r2SCAN meta-GGA run on Nb2Mo4IrAl in Pm, neutral Nb-on-Ir antisite, 32-atom cell finished: density of states within about 0.4 eV of the Fermi level = 0.866 states/eV per atom
DFT (PBEsol) run on NiAs-type SnCu finished: density of states within about 0.4 eV of the Fermi level = 0.324 states/eV per atom
r2SCAN meta-GGA run on ordered In1.5Ga1.5N2As in #8, neutral In-site vacancy (V(In)) (next to 1 N), 36-atom simulation cell finished: density of states within about 0.4 eV of the Fermi level = 0.114 states/eV per atom
MS-B86bl run on Sn3P4 in R-3m, neutral P-on-Sn antisite (3-fold site), 28-atom cell finished: density of states within about 0.4 eV of the Fermi level = 0.250 states/eV per atom
DFT (PBEsol) run on Ca4RhPd3 in #123 finished: density of states within about 0.4 eV of the Fermi level = 0.397 states/eV per atom
DFT (PBEsol) run on Nb2CoNi3 in #194, Fe-on-Co substitution (Fe(Co)), 1 out of 6 finished: density of states within about 0.4 eV of the Fermi level = 1.382 states/eV per atom, spin polarisation near the Fermi level = -0.42 %, largest spin moment on one atom = 1.694 μB
HSE06 hybrid DFT run on Co5Ag2Cu in #156 finished: density of states within about 0.4 eV of the Fermi level = 0.249 states/eV per atom, spin polarisation near the Fermi level = -9.33 %, largest spin moment on one atom = 2.269 μB
BEEF-vdW run on Hf2Fe12P7 in #174, Zr-on-Hf substitution (Zr(Hf)) (18-fold site), 1 out of 4 finished: density of states within about 0.4 eV of the Fermi level = 0.778 states/eV per atom, spin polarisation near the Fermi level = 7.98 %, net spin moment of the cell = 1.874 μB, largest spin moment on one atom = 0.917 μB
DFT (PBEsol) run on Hf2BN in #11 finished: density of states within about 0.4 eV of the Fermi level = 0.277 states/eV per atom
rMS-RPBEl run on Mg7TiH16 in #225, neutral Mg-site vacancy (V(Mg)) (site 1 of 2), 24-atom simulation cell finished: density of states within about 0.4 eV of the Fermi level = 0.175 states/eV per atom, net spin moment of the cell = 0.638 μB, largest spin moment on one atom = 0.412 μB
HSE06 hybrid DFT run on LuRhSn in #157, neutral Rh-on-Sn antisite (Rh(Sn)), 27-atom simulation cell finished: density of states within about 0.4 eV of the Fermi level = 0.429 states/eV per atom
DFT (PBEsol) run on Au3Ag9Sn4 in P3m1 finished: density of states within about 0.4 eV of the Fermi level = 0.340 states/eV per atom